DFT results

Calculations on the band of the in-plane vibration of H bonded to three Ru (the higher in wavenumber of 2 such; one mode per cell) at the reacting site before the step Me* + H* → CH4 (earlier: CH4 dissociates at a bond to H) on uncovered (0001) face of ruthenium (1.0 nm² cell) with r2SCAN+rVV10 (remark: not checked against measurements) yield an infrared intensity (per cell, field normal to the surface) of 0.1 km/mol.
With BEEF-vdW on rev-vdW-DF2 geometries, we obtain for an ordered monolayer of the carboxylic acid C9H18O2 (R-COOH → RCOO* + ½ H2, R = octyl) on clean Co(0001) single-crystal surface (remark: not checked against measurements; a small difference, which magnifies errors) a reaction energy per added molecule (on going from 3.81 to 4.76 per nm², negative if favourable) of -1.0 eV and a reaction energy per added molecule (on going from 4.76 to 5.44 per nm², negative if favourable) of 0.0 eV.
Calculations on an O atom (bonded to 3 Al at 1.80 to 2.04 Å and 1 In at 2.15 Å; 4.6 Å from the defect's centre; 1.4 Å into the amorphous Al2O3 from the interface) at an O vacancy (charge +2; 4.5 Å into the amorphous Al2O3 from the interface) in a stack of Al2O3/cation-terminated In0.5Ga0.5As(001) with PBEsol ΔSCF on HSE06 geometries (remark: atoms' shifts narrowly missed their lab check; one small model of the interface; the alloy is an ordered stand-in) yield a core-level O 1s binding-energy shift (relative to the same atom without the defect) of 1.22 eV, an initial-state part of the O 1s shift (relative to the same atom without the defect) of 1.17 eV and a final-state (screening) part of the O 1s shift (relative to the same atom without the defect) of 0.05 eV.
With DFT-r2SCAN, we obtain for a free-standing 2.18 nm thick (111) film of NiSi2 (Fm-3m) (21 atomic layers, both faces Si-terminated and cut 0.78 Å above the next Ni layer, 300 K, current along [10-1], by projection on atomic spheres) a share of the ballistic conductance (layer 7 from the top, Si) of 2.2 %, a share of the ballistic conductance (layer 8 from the top, Ni) of 9.2 %, a share of the ballistic conductance (layer 9 from the top, Si) of 2.6 %, a share of the ballistic conductance (layer 10 from the top, Si) of 2.4 % and a share of the ballistic conductance (layer 11 from the top, Ni) of 8.8 %.
With DFT-r2SCAN, we obtain for the N_O defect in a-In-Ga-Zn-O with a cation ratio of In:Ga:Zn = 1:1:4 (at an O site originally bonded to Zn at 1.94 Å, Zn at 1.99 Å, Zn at 2.01 Å, Zn at 2.02 Å, Fermi level at the conduction band minimum, against ½N2 and ½O2) (remark: a learned potential made the glass; not checked against measurements, and a related check on crystals missed; a single hole may be bound too weakly; one site in one model; may include the glass's own relaxation) a formation energy (charge 0) of 4.29 eV.
Calculations on an ordered monolayer of the thiol C4H10S (R-SH → RS* + ½ H2, R = butyl) on bare Cu(100) (3.94 molecules per nm², 1 per cell) with rev-vdW-DF2 (remark: not checked against measurements; without the metal adatoms that real thiolates bind) yield a reaction energy per molecule (from the uncoated surface and the gas, negative if favourable) of -1.71 eV and a reaction energy per area (from the uncoated surface and the gas, negative if favourable) of -6.7 eV/nm².
With DFT-r2SCAN, we obtain for silicon substituting for aluminum in V2AlC (P6_3/mmc) a magnetic moment of Si of 0.0 μB, a relaxation volume of -3.3 Å³, a shortest Si-V distance of 2.68 Å and a shortest Si-Al distance of 2.90 Å.
With DFT-PBEsol, we obtain for the B step (close-packed, with a triangular microfacet) on the (111) surface of CoSi2 (fluorite structure, unreconstructed, terrace ending in a whole Si-Co-Si layer, one layer high, from the vicinal (221) surface with terraces 10.8 Å wide, third lowest-energy edge termination in PBEsol at midway chemical potentials, whose least coordinated atom is Co with 4 neighbours, with 1 fewer Si atom per period than the crystal and its terraces would have, for the Si atom with 8 neighbours within 2.76 Å) an outward displacement from the bulk site (normal to the vicinal surface) of -0.11 Å and a mean change in its bond lengths from the bulk of -2.3 %.
With r2SCAN-D4//ωB97X-D3(BJ), we obtain for gaseous YH2(OH) (name: dihydrido(hydroxo)yttrium) (remark: not checked against measurements) a vertical ionization energy of 8.57 eV, an adiabatic ionization energy (the cation is rearranged) of 6.89 eV, a vertical electron affinity of 0.57 eV, an adiabatic electron affinity of 0.78 eV and an anion vertical detachment energy of 0.86 eV.
With PBE0-D3(BJ)/SMD//B3LYP-D4, we obtain for aqueous acid attack by H3O⁺ on cluster-modeled GaAs (Ga(OH)2(H2O)-AsH2) with hydrolytic Ga-As bond rupture (3 further explicit waters, etchant at 1 mol/L, hydrolysis) (remark: this method missed its lab check; in ωB97M-V/SMD it lies below a neighboring minimum, so is no barrier from that side; includes the metal's uptake of water; the metal may hold too few waters) a Gibbs energy of the second transition state relative to the separated reactants (Ga-As breaks, 25 °C) of 10.9 kJ/mol.
Calculations on the gas-phase dissociative ionization e⁻ + Mo(EtCp)(NO) → Mo(EtCp)⁺ (rearranged) + NO + 2 e⁻ with r2SCAN-D4//ωB97X-D3(BJ) (remark: not checked against measurements; a ground state's spin is unsure) yield a thermochemical threshold energy at 0 K of 9.53 eV.
With r2SCAN+rVV10, we obtain for a neutral Al atom on Si's site in adsorbate-free Si(001)-(2×1) (2.36 nm² cell) (remark: this method missed its lab check; includes a rearrangement of the surface; may include the trapping of the dopant's carrier) a segregation energy from the ninth atomic layer to the third atomic layer (under a dimer row) (negative if favourable) of -0.90 eV and a segregation energy from the ninth atomic layer to the fourth atomic layer (under a dimer row) (negative if favourable) of -0.42 eV.
Calculations on tin substituting for hafnium complexed with the fluorine interstitial in monoclinic HfO2 (charge -1, atom: F with 3 Hf at 2.13 to 2.66 Å and 7 O at 2.26 to 2.71 Å, part of the defect) with HSE06 ΔSCF on r2SCAN geometries (remark: such values missed their lab check, which had only other elements) yield a core-level F 1s binding-energy shift (relative to F on O's site at charge +1) of -2.41 eV.
Calculations on H at the coincidence interface of Mo(110) with β-Si3N4(0001) (one solute atom per 1.05 nm², matched at 15:2 surface cells, rotated by 19.5°, Si3N4 strained by 3.6% and 1.5%) with DFT-PBEsol (remark: the same calculation in r2SCAN missed its lab check; an idealized interface, with no sites tried inside the Si3N4; the fracture surfaces are metastable; includes a transfer of charge that parted faces wouldn't have) yield a Rice-Wang change in the work of separation per solute atom (negative if embrittling) (solute on the Si3N4 fracture surface) of -1.24 eV.
With DD-r2SCAN, we obtain for silver substituting for silicon in beta-Si3N4 (net spin 4 μB at charge +1 and 3 μB at charge 0) (remark: the spin is unsure; such barriers missed their lab check, and real ones can be far lower) a Marcus capture barrier (hole capture at charge 0) of 0.02 eV.
With r2SCAN-D4/SMD//B3LYP-D4, we obtain for aqueous-phase scission of the silicon–oxygen bond in Si(OH)3-OSiH3 (a molecular model for SiO2) by the F⁻ ion (4 further explicit waters, etchant at 1 mol/L, associative path) (remark: this method missed its lab check) a Gibbs energy barrier at 25 °C (largest rise from the reactants or any minimum reached first) of 49.1 kJ/mol and a log10 of the Eyring rate per bond in s⁻¹ (25 °C, 1 mol/L of etchant) of 4.2.